DFT results

1. isolated W adatom on Ir(110): PBEsol d$_{TS}$(ad–Ir), shortest, lowest-barrier hop 2.34 Å, Δz from the clean surface's topmost atom, at the saddle point of the hop with the lowest activation energy 0.86 Å, Bader charge at the transition state of the lowest-barrier hop 0.92 e, magnitude of the adatom's Hirshfeld magnetic moment (spin only) at the easiest hop's transition state 0.00 μ_B